At the LDA level, SiSn (space group Iba2) shows a D(E) averaged from about 0.2 eV below to about 0.2 eV above E$_{F}$ of 0.198 states/eV per atom.
According to r²SCAN, ScInO$_{2}$ (scandium indium oxide) (space group P6$_{3}$/mmc) has a theoretical density of 5.694 g/cm3, a ⟨d$_{NN}$⟩ of 2.296 angstrom, an a-axis length of 3.171 angstrom, a c of 12.84 angstrom and a mean O-site bond distance (CN = 3) of 2.124 angstrom.
At the rev-vdW-DF2+U level, ZnCd4SSe4 (space group Imm2) (+4.5% shear strain between [100] and [010]) shows a calculated E$_{gap}$ of 0.50 eV.
According to HSE06, Ta$_{3}$TiW$_{2}$C$_{3}$ (tantalum titanium tungsten carbide) (space group P3m1) has a cell volume per atom of 13.1 Å³ per atom.
At the GGA-PBEsol level, the Pd-Pt-Au-Cu compound PdPtAuCu$_{2}$ (space group Cm) (at 2.5 GPa) shows a cell volume per atom of 13.8 Å³ per atom.
According to SevenNet-l3i5 (machine-learned potential), TiVC (titanium vanadium carbide) (space group I4$_{1}$md) (remark: doubtful: it relaxed to a cell whose proportions differ from the given one's by over 8%) has a G$_{Hill}$ of 64.94 GPa, an E$_{VRH}$ of 174.0 GPa, a c$_{11}$ of 277.4 GPa, a c$_{12}$ of 115.0 GPa, a c$_{13}$ of 154.0 GPa and a c$_{33}$ of 228.7 GPa.
According to MACE-MPA-0 (machine-learned potential), Sc$_{4}$In$_{2}$N (scandium indium nitride) (space group I4/mmm) has a formation energy from the elements of -0.81 eV/atom.
At the HSE12 level, YCuTeS (space group Cm) shows an electron effective mass m* of 0.71 m_e.
At the BEEF-vdW level, TaWSe$_{3}$S (space group Pm) shows a cell volume per atom of 22.1 Å³ per atom.
According to DD-r2SCANH, Mg2SnS3O (space group Cm) (+5.4% shear strain between [001] and [010]) has a calculated minimum direct band gap of 1.974 eV.
According to GGA-PBEsol, the Ti-Mo-Pd compound Ti$_{4}$MoPd (space group P4/mmm) has a ρ$_{0}$ × λ (∥ c) of 19.41 10⁻¹⁶ Ω m².
At the HSE06 level, Ca2AgAu3In2 (space group P-4m2) shows a calculated E$_{gap}$ of 0.00 eV.
According to TM, In$_{3}$GaAlSb$_{5}$ (indium gallium aluminum antimonide) (space group Cm) (remark: doubtful: the cell isn't fully relaxed) has an electron effective mass m* of 0.03 m_e.
At the SevenNet-0 (machine-learned potential) level, SrNi$_{2}$P$_{2}$ (strontium nickel phosphide) (space group I4/mmm) shows a formation energy from the elements of -0.81 eV/atom.
At the GGA-PBEsol level, the Mg-Y-Pd compound MgYPd$_{2}$ (space group Fm$\bar{3}$m) shows a calculated E$_{gap}$ of 0.00 eV.
At the GGA-PBEsol level, the K-In compound KIn$_{4}$ (space group I4/mmm) shows a ρ$_{0}$ × λ (∥ c) of 51.80 10⁻¹⁶ Ω m².